First-principles data

RPBE//rev-vdW-DF2 run on BOH(ads) → OH(ads) + B(ads) on the Mo(110) surface finished: forward activation barrier from the adsorbed reactant = 1.63 eV
ωB97M-V//ωB97X-D3(BJ) run on gaseous WHCp2 finished: lowest-energy spin multiplicity = 2
DD-r2SCAN run on HfO2 (space group Pca21), Al on Hf's site next to a vacancy of O, in its lowest form at each charge (remark: not checked against measurements) finished: Ω_rel for q = -1 with EF at the valence-band maximum = -6.1 Å^3, relaxation volume ΔV_rel of the -1 charge state, Fermi energy at the conduction band edge = -7.9 Å^3, gradient of formation energy against tensile biaxial strain, (001) plane, charge -1, p-type limit (EF at VBM) = 90 meV/%, dE^f/dε under [100] uniaxial tension, charge state -1, EF = EV = 23 meV/%
r2SCAN meta-GGA run on amorphous In-Ga oxide (In:Ga = 1:2), O atom (bonded to 1 In and 2 Ga; 3.44 Å from the defect) (the lower in shift of 2 such) at an O vacancy (charge +2; the missing O was bonded to 1 In and 2 Ga; nearest metals Ga at 1.7 Å, Ga at 1.9 Å, In at 2.2 Å, In at 3.2 Å and Ga at 3.5 Å) (remark: not checked against measurements; a learned potential made the glass; without the cell's charged background, about 0.2 eV higher per unit of positive charge; with the core hole its sign may differ) finished: initial-state contribution to the O 1s binding energy shift from the average over O atoms in the defect-free film = -0.35 eV, initial-state O 1s core-level binding energy shift relative to the same atom in the defect-free structure = 0.18 eV
ωB97X-D3(BJ) run on gaseous AuF2⁺, triplet, cation of: gold difluoride finished: stockholder (Hirshfeld) charge on Au = 1.18 e, partial charge per F atom (Hirshfeld) = -0.09 e, Hirshfeld atomic spin population of gold = 1.25, Hirshfeld spin population ρ_spin of each F = 0.38
DD-r2SCAN run on β-silicon nitride (space group P63/m), Ir_i defect, spin state with total moment 1 μB for defect charge +2 and 2 μB for defect charge +1 (remark: the carrier changes its orbital on the way; such barriers missed their lab check, and real ones can be far lower) finished: activation barrier for capture of a hole at charge +1, Marcus model = 0.11 eV
r2SCAN meta-GGA run on Cl-for-Al substitution at the Σ7 [-111] (321) symmetrical tilt GB of RuAl (CsCl prototype), 3.0 solute atoms/nm² (remark: the solute changed the boundary's structure) finished: min. Cl-Ru interatomic distance, d_min = 2.34 Å, min. Cl-Al interatomic distance, d_min = 2.62 Å, Cl solute Bader net charge = -0.66 e, additional expansion perpendicular to the boundary plane vs. the clean boundary = 0.10 Å
r2SCAN+rVV10 run on W(110) (clean surface), reaction Hhfac → C5HF6O2* + H* (by C-H scission; Hhfac = hexafluoroacetylacetone (enol)), lateral cell area: 1.13 nm² (remark: this method missed its lab check on barriers) finished: ETS − EIS, with the adsorbed state as initial state (IS) = 1.19 eV, saddle-point energy relative to the isolated reactants = -2.57 eV
rev-vdW-DF2 run on Y monomer on monolayer MoS2 (remark: the same calculation in r2SCAN+rVV10 missed its lab check on barriers) finished: hopping barrier along the easiest diffusion direction = 0.352 eV
r2SCAN meta-GGA run on interstitial O in a stack of a-SiO2 between W(110) electrodes, O-enriched by 1.8 per nm², 3.6 Å into the electrode, measured from interface 1, 8.8×10¹³/cm² (remark: one site in one model) finished: shortest interatomic distance from the O atom to a bonded neighbor, W = 1.96 Å, oxygen Bader charge = -1.31 e
r2SCAN+rVV10 run on wurtzite Al0.67Sc0.33N with silicon substituted on 12.5% of cation sites and a compensating cation-vacancy concentration of 4.17% of cation sites, 0 GPa, Al24Sc16Si6N48 quasirandom supercell, single configuration, one polar domain finished: e33^clamped-ion = -0.53 C m⁻², e33 (internal-strain contribution) = 2.69 C m⁻², frozen-ion elastic constant C33 = 389 GPa
HSE06 on r2SCAN geometries (VASP) run on cubic boron phosphide (space group F-43m), Te substituting for P at the (111) coherent twin boundary, rotational twin, q = +1, referenced to the corresponding bulk site on the polar fault's low-energy side (remark: not checked against measurements; uncertain by about 0.005 eV from the potential step across the fault) finished: E_seg (hexagonal stacking, 1.0 Å from the fault midplane toward the cation face) = -0.052 eV, segregation energy E_seg (negative if favorable) in locally cubic stacking, 1.6 Å from the fault center on the anion-face side = -0.007 eV
one-shot HSE06 on r2SCAN+rVV10 orbitals and geometries run on a free-standing (001) film of 6 cation layers cut from polar orthorhombic (Pca21) Hf0.5Zr0.5O2, polar axis c, Hf and Zr in alternate planes, 1×2 cell, with 2 × (OH⁻ added on the positive face and H⁺ added on the negative face), doped with 1 Ti for Hf per 53 Å² cell, dopants in the outermost cation layer at the polarization's negative face (remark: not checked against measurements) finished: solution energy relative to rutile TiO2 and monoclinic HfO2 = -0.416 eV per Ti
scalar-relativistic LDA run on an isolated pair of neutral Be and Cd atoms, lowest electronic state found, relative to the separate atoms (remark: not checked against measurements) finished: potential energy of interaction with the atoms 2.6 Å apart = -0.330 eV
PBE0-D3(BJ)//ωB97X-D3(BJ) run on electron-attachment-induced OH loss from gas-phase NbO(OH)2 giving NbO(OH)⁻ (remark: not checked against measurements; a ground state's spin is unsure) finished: thermochemical threshold Eth(0 K) = 4.10 eV
scalar-relativistic Hartree-Fock run on Fe–Fe pair (neutral atoms, isolated), lowest electronic state found, head-on collision, vs. center-of-mass energy (remark: not checked against measurements) finished: minimum interatomic separation R_min in a collision at 3 eV = 1.988 Å, minimum interatomic separation R_min in a collision at 10 eV = 1.572 Å, minimum interatomic separation R_min in a collision at 30 eV = 1.213 Å, minimum interatomic separation R_min in a collision at 100 eV = 0.916 Å, minimum interatomic separation R_min in a collision at 300 eV = 0.704 Å, minimum interatomic separation R_min in a collision at 1000 eV = 0.515 Å
HSE06 hybrid DFT run on an O vacancy near the interface of amorphous SiO2 on amorphous InGaZnO4, 1.3 Å into the amorphous InGaZnO4 from interface 1, at a site bonded to 1 Ga + 2 In (remark: one site in one model; a metastable level; the glass itself may hold the carrier; not converged with the cell's size; this method missed its lab check; includes rebonding) finished: vertical CTL (+1 → 0) referenced to the VBM of a-InGaZnO4 = 3.40 eV, reorganization energy in the final charge state, q = +1 → 0 = 1.26 eV, vertical CTL (0 → +1) referenced to the VBM of a-InGaZnO4 = 0.82 eV, reorganization energy in the final charge state, q = 0 → +1 = 1.32 eV, total mass-weighted displacement, +1/0 = 17.3 amu^½ Å
HSE06 on r2SCAN geometries run on low-density a-InGaZnO4 (ρ = 4.75 g/cm³), Zn atom (bonded to 4 O; 3.72 Å from the defect) at an O vacancy holding two H (charge 0; as two H on metals; the missing O was bonded to 2 In and 1 Zn; nearest metals In at 2.1 Å, In at 2.5 Å, Zn at 2.5 Å, Zn at 2.6 Å and Zn at 3.7 Å) (remark: such values missed their lab check; a learned potential made the glass) finished: ⁶⁷Zn C_Q = -16.8 MHz
detailed balance with unit sticking on rev-vdW-DF2 run on CH2CCHC(CH2)OH adsorbed on the (010) surface of ScSi with mixed Sc/Si termination (lattice parameters c < a < b) (remark: this method missed its lab check on binding energies) finished: desorption rate constant at 200 °C, log10(k/s⁻¹) = -12.9, desorption rate constant at 300 °C, log10(k/s⁻¹) = -7.4, desorption rate constant at 400 °C, log10(k/s⁻¹) = -3.6
r2SCAN+rVV10 run on one Xe atom on free-standing graphene with a six-atom hole (one ring) whose 6 rim atoms each carry one H finished: ZPE corr. at the pass-through TS vs. free gas = 0.019 eV
r2SCAN+rVV10 run on bare anatase TiO2(101), top Ti atom (originally bonded to 5 O) carrying 3 acac (the surface has 3 H on its O atoms), 1.55 nm² cell (remark: a state may be metastable; crowded by its periodic images) finished: QTAIM charge of the Ti atom = 2.37 e, Σq_Bader over the ligands = -1.75 e, outward displacement Δz of the titanium atom = 2.83 Å, d_min(Ti–surface) = 1.79 Å, number of surface bonds retained by the Ti atom = 1
B2GP-PLYP-D3(BJ)//ωB97X-D3(BJ) run on gaseous InI, name: indium monoiodide (remark: not checked against measurements; probably a little low, as the bonds to iodine come out too short) finished: EA (vertical) = 0.45 eV, anion vertical electron detachment energy (VEDE) = 0.62 eV
r2SCAN+rVV10 run on Ru(0001) (clean surface), reaction [C4H7O]* + Ru(dmbd)(CO)3 → [C4H7O]Ru(dmbd)(CO)2* + CO (Ru(dmbd)(CO)3 = tricarbonyl(2,3-dimethylbutadiene)ruthenium) at a full inhibitor layer of butanal (bound by butanal → C4H7O* + ½ H2; 3.8 per nm²), lateral cell area: 1.57 nm² (remark: not checked against measurements; from a constrained structure, not a true saddle; the constraint may raise the top; the products lie above the transition state) finished: saddle-point energy relative to the isolated reactants = 1.75 eV
HSE06-D3//r2SCAN+rVV10 run on SiCl4 on AlN(0001) terminated by a 3:1 mix of OH and H2O on the top Al atoms, intact molecule, surface coverage 1.00 nm^-2 (remark: not checked against measurements; partly dissociated, with a bond stretched by over 18%; the slab has an unscreened polarization field; the surface is metastable, as it has a lower form; a bond of the surface opens) finished: binding energy to the surface (negative if bound) = -0.86 eV